{"compound": "Ru", "space_group": "P6_3/mmc", "system": "ordered substitutional alloy with Hf occupying 1/16 of the Ru sites, Ru15Hf (P-6m2), uncharged cell, stretched in the [0001] direction with all other strains free to relax", "method": "r2SCAN meta-GGA", "remark": "run without spin, though a magnetic state lies lower at the highest stress", "strain energy (at 1% tensile strain) [meV/atom]": 2.1, "strain energy (at 2.5% tensile strain) [meV/atom]": 12.9, "strain energy (at 5% tensile strain) [meV/atom]": 48.7, "strain energy (at 7.5% tensile strain) [meV/atom]": 103.0, "strain energy (at 10% tensile strain) [meV/atom]": 170.2, "strain energy (at 12.5% tensile strain) [meV/atom]": 241.0}